Calculated properties

We ran v2-sregTM on Sc5GeS5 (space group C2/m, no. 12) and found that its density of states within about 0.4 eV of the Fermi level is 0.224 states/eV per atom.